First-principles data

compound & symmetry & case & experiment & theory & remark & work function φ [eV] \\
\hline
intermetallic Au$_4$Ag & R$\bar{3}$m & (10$\bar{1}$1) facet, 9.9 Å thick & - & DFT (PBEsol) & - & 5.1 \\
Pt$_5$NiGe$_3$Si & Amm2 & (010) facet, 5.2 Å thick & - & DFT (PBE) & - & 5.1 \\
intermetallic Li$_2$BaGa$_2$ & I4/mmm & (100) facet, 9.9 Å thick & - & rSCAN & - & 2.8 \\
InP (indium phosphide) & P4/nmm & 2D sheet, 4 monolayers & InP (F-43m): work function 4.8 eV & PBE+D3 & - & 5.6 \\
MoSe2 & - & P substituting for Se in a sheet, 12.5% P & - & DFT (r2SCAN) & doubtful & 5.6 \\
FeB-type HfSi & Pnma & (010) facet, 7.5 Å thick & - & DFT (PBEsol) & - & 3.7 \\
ordered NiSb$_{0.5}$As$_{0.5}$ & P$\bar{6}$m2 & (11$\bar{2}$0) facet, 5.6 Å thick & - & DFT (r2SCAN) & - & 4.8 \\
PtPdSi$_2$ (platinum palladium silicide) & Pmn2$_1$ & (010) facet, 16.6 Å thick & - & r2SCAN+rVV10 & - & 5.0 \\
ZrSeTe & P3m1 & 2D sheet, 2 monolayers & - & PBE+D3(BJ) & doubtful & 4.9 \\
MoReSe$_2$S$_2$ & - & 2D sheet & - & DFT (PBE) & - & 4.4 \\
C54 TiGe$_2$ & - & (100) facet, 3.7 Å thick & - & BLYP & - & 3.5 \\
Pd5PtGe3 & Amm2 & (010) surface, 17.3 Å film & - & DFT (PBEsol) & - & 4.8 \\
Ru2Al3 & - & (001) film, about 7 Å thick, with Cu for the outermost Al & - & DFT (r2SCAN) & - & 4.7 \\
LiRh$_2$As (lithium rhodium arsenide) & Fm$\bar{3}$m & (110) facet, 10.3 Å thick & - & r2SCAN+rVV10 & - & 4.1 \\
AgS & C2/c & (010) surface, 6.4 Å film & - & DFT (PBEsol) & - & 4.9 \\
ordered Ga$_{0.5}$Al$_{0.5}$ & Cm & (010) facet, 4.5 Å thick & - & DFT (PBEsol) & - & 4.4 \\